Calculated properties

We ran PBE on Ag3Pd3AuSb (Pmmm) and found that its electronic density of states near the Fermi level (within about 0.2 eV) is 0.346 states/eV per atom.